Simulation summary

At the GGA-PBE level, Cd3SSe5Sn3 in P3m1, no. 156 shows a cell volume per atom of 32.9 Å³ per atom.
At the GGA-PBE level, a sheet of S4SnTi shows an EA of 6.33 eV.
At the GGA-PBEsol level, Ta2W3 in Fmmm, no. 69 (-1.2% biaxial strain in the (010) plane) shows a cell volume per atom of 16.2 Å³ per atom.
At the MACE-MPA-0+D3(BJ) (machine-learned potential) level, Sn3ZnO4 in Pmm2 (remark: without LO-TO splitting) shows a highest optical phonon frequency at Γ of 529 cm-1.
At the GGA-PBE level, BiO4Ta in I4_1/a, no. 88 (remark: doubtful: it includes the strain energy of another functional's geometry) shows a ΔE relative to Cmmm of -99.36 meV/atom.
At the PBE+D3(BJ) level, ordered Hf0.5Zr0.5SeTe in Pm, no. 6 (-2% uniaxial strain along [010]) shows a maximum first-shell Zr–neighbour separation r_max of 2.903 Å and a mean transverse normal strain of 0.369 %.
According to SevenNet-l3i5 (machine-learned potential), O4SnZr in Cmmm, no. 65 has a cell volume per atom of 13.0 Å³ per atom.
According to r²SCAN, TaSbSe5 in I4mm has a calculated band gap Eg of 0.00 eV.
At the MACE-MPA-0 (machine-learned potential) level, ordered Cd0.5Zn0.5SnO3 in R3, no. 146 shows a G_Hill of 35.54 GPa, a Hill-averaged Young's modulus of 97.64 GPa, an elastic modulus C11 of 248.1 GPa, an elastic modulus C12 of 124.5 GPa, an elastic modulus C13 of 74.85 GPa and an elastic modulus C33 of 162.0 GPa.
According to GGA-PBEsol, BiGaIn3P3 in Pmm2, no. 25 has an electronic density of states near the Fermi level (within about 0.2 eV) of 0.067 states/eV per atom.
At the GGA-PBEsol level, ordered Mg0.125Zn0.125Hg0.75Se0.125S0.125Te0.75 in R3m, no. 160 (-1.5% biaxial strain in the (0001) plane) shows an εzz (z normal to the (0001) plane) of 1.122 %.
At the AM05 level, Ir3Ga in Pm-3m shows a compression modulus of 310 GPa.